Simulation summary

- hydrogen at an interstitial site near the junction of orthorhombic-phase HfO₂(100) and amorphous SiO₂, 3.5 Å from interface 1 on the orthorhombic HfO₂ side, q = +1: bonded to 1 O, q = -1: bonded to 3 Hf: r2SCAN (remark: one site in one model; shallow levels aren't counted) favored charge state at EF = EV of orthorhombic HfO₂ 1 e, thermodynamically stable charge state at EF = E_CBM of orthorhombic HfO₂ -1 e